DFT results

compound  symmetry  system  method  remark  result
oxidation of the Ge–Si bond in the SiGe cluster model GeH$_2$F-SiH$_3$ by H$_2$O$_2$ in aqueous solution  -  3 additional explicit water molecules, 1 M etchant, stepwise oxidation  ωB97M-V/C-PCM//B3LYP-D4  this method missed its lab check; the change with temperature is unreliable; ωB97M-V's barriers for Ge and SiGe are far above those from measured etch rates  base-10 logarithm of the per-bond Eyring rate in s⁻¹ at 80 °C and an etchant concentration of 1 mol L⁻¹ -5.0
reaction Co(tmeda)Cl* → CoCl* + tmeda* on Co/Si-terminated CoSi(100)  -  tmeda: tetramethylethylenediamine  RPBE//rev-vdW-DF2  -  activation energy from the adsorbed reactant 0.28 eV
a-In–Ga–Zn–O with cation ratio In:Ga:Zn = 1:3:6  -  Zn atom (bonded to 4 O; 3.08 Å from the defect) at interstitial H (charge -1; as H on metal; nearest metals Zn at 1.7 Å, Zn at 1.7 Å, Zn at 3.1 Å, Zn at 3.1 Å and Zn at 3.3 Å)  LAK on r²SCAN geometries  such values missed their lab check; a learned potential made the glass; usually not the lowest form at this charge  C_Q(⁶⁷Zn) -28.7 MHz
Nb  Im-3m  interstitial Cl, under 1 bar of Cl2, if no compound forms  PBEsol on rescaled r²SCAN geometries  not checked against measurements  base-10 logarithm of the solid solubility of chlorine at 100 °C in atoms per matrix atom -16.2; base-10 logarithm of the solid solubility of chlorine at 400 °C in atoms per matrix atom -11.0; base-10 logarithm of the solid solubility of chlorine at 800 °C in atoms per matrix atom -8.5
titanium diboride  P6/mmm  dissolved Rh, chemical potentials bounded by the elemental phases or spontaneous vacancy formation, competing compounds not considered  RPBE on r²SCAN geometries  the same calculation in r2SCAN missed its lab check; may not be converged with the cell's size; this route is in doubt  activation energy for Ti-vacancy-mediated diffusion at equilibrium under Ti-rich conditions, referenced to the most stable site 9.76 eV; equilibrium activation energy for diffusion by the Ti vacancy mechanism, relative to its most stable site (B-rich limit) 6.40 eV
densified form of amorphous SiO$_2$  -  reaction Si-O + H2 → Si-H + H-O of one molecule with one Si-O bond, lowest located in a site search for this bond type  r²SCAN+rVV10  barely checked against measurements; the glass is a bond-switching model; probably about 0.2 eV too low, to judge by coupled cluster on molecules  transition-state energy relative to the gas-phase molecule and pristine glass 1.73 eV
Mo(211) surface carrying 2.1 adsorbed nitrogen atoms per nm², with no termination before adsorption  -  reaction N(g) → N(surface), A = 0.97 nm² per surface cell  r²SCAN+rVV10  this method missed its lab check; its electronic state is in doubt; r2SCAN+rVV10's magnetism here may be an artefact  ΔE$_r$ averaged over coverage from 0 to this value -6.44 eV
reaction Al(iPr-amd)Cl2* → Al(iPr-amd)Cl* + Cl* on Al/Cu-terminated θ-CuAl2(101)  -  iPr-amd: N,N'-diisopropylacetamidinate  r²SCAN+rVV10//rev-vdW-DF2  this method puts whole depositions too far uphill  reaction energy for separately adsorbed reactants and products -0.41 eV
TS2 structure on the Si–O cleavage pathway of Si(OSiH$_3$)$_3$-OH (a molecular model of SiO$_2$) reacting with NH$_3$ in water  -  3 further explicit waters, etchant at 1 mol/L, associative path; at this point: 2 H transfers  ωB97M-V/SMD//B3LYP-D4  -  Wiberg bond order between the central Si and the leaving O 0.65; partial charge on the central Si from IAO population analysis 1.82 e; IAO charge on the leaving O -0.87 e
OH adsorbate on RuSi(110) in the CsCl structure, terminated by both Ru and Si, carrying 13.4 preadsorbed O per nm²  -  lateral cell area: 0.97 nm²  rev-vdW-DF2  this method missed its lab check on clean surfaces; the surface itself rearranges; the layer rearranges into a lower form than its reference; may include a further rebuilding of the surface  ΔE$_f$ [H$_2$O(g)/H$_2$(g) reference] -0.78 eV; change in adsorption energy relative to the clean surface (positive = weaker binding) -0.37 eV
gas-phase oxidative addition Ru(PhEt) + PH3 → RuH(PhEt)(PH2)  -  PhEt: ethylbenzene  PW6B95-D3(BJ)//ωB97X-D3(BJ) (ωB97X-V for some structures)  the same calculation in ωB97M-V missed its lab check on transition metals' reaction enthalpies  molar reaction enthalpy Δ$_r$H at T = 298 K -214.9 kJ mol⁻¹
amorphous In-Ga-Zn oxide (In:Ga:Zn = 1:1:2)  -  O atom (bonded to 1 Ga and 2 Zn; 2.69 Å from the defect) at an O vacancy holding one H (charge -1; as H on metal; the missing O was bonded to 1 In, 1 Ga and 2 Zn; nearest metals In at 1.6 Å, Ga at 1.6 Å, Zn at 2.5 Å, Ga at 2.9 Å and Zn at 2.9 Å)  r2SCAN  not checked against measurements; a learned potential made the glass; metals trap two of the electrons, and in HSE06 such forms are almost never as stable as charge +1; without the cell's charged background, about 0.2 eV higher per unit of positive charge; with the core hole its sign may differ  O 1s binding energy shift without final-state effects, relative to the O average in the defect-free film -0.43 eV; initial-state contribution to the O 1s binding energy shift, referenced to the same atom with no defect present -0.15 eV